Na₂CAs₂ in I4/mmm, no. 139 by SCAN0 → theoretical band gap 2.19 eV
In₈P₇Sb in P4̄m2, no. 115, with the lattice vectors of In₈As₇Sb by HISS+SOC → theoretical band gap 0.87 eV